Simulation summary

Calculations on Na2Zr2P2O (#139) with r2SCAN+rVV10 yield a calculated band-gap energy of 0.00 eV. With r²SCAN, we obtain for RhNb3Se6 (P6322) a net spin moment of 0.00 μB/atom. With r²SCAN, we obtain for CsSbAsF7 (#1) a density ρ of 3.92 g/cm3 and an E_coh of 3.77 eV atom⁻¹. Calculations on LaBi3O4Cl4 (Amm2) with HSE06 (remark: without LO-TO splitting) yield a top zone-centre optical mode of 507 cm^-1. Calculations on K2TlAsS3 (#8) with HSE06 yield a calculated smallest direct band-gap energy Eg,dir of 3.13 eV. Calculations on TlOH (#36) with HSE06+D3 yield a ΔHf of -0.79 eV atom⁻¹. When TlOH (phase not stated) is measured, the formation enthalpy is -56.9 kcal/mol (298 K). With r²SCAN, we obtain for Li3CuZn2Te3Se (Cmc21) a minimum direct band gap in r2SCAN (starting point of the model) of 1.25 eV. Calculations on orthorhombic Ga2Se3 (#44) with a calculation of effective masses (r2SCAN on HSE06's structure, without spin-orbit coupling) yield a mh* along the lightest direction of 0.36 m0, a hole effective mass in the heaviest direction of 3.82 m0, a vertical energy spacing from the valence band edge to the next band below of 1.91 eV, a closest approach in energy of the next band to the lowest conduction band in the vicinity of the CBM of 1.29 eV, a minimum VB1–VB2 splitting over states near the VBM of 1.11 eV and an average effective mass of the heavier carrier (r2SCAN) of 0.88 m0.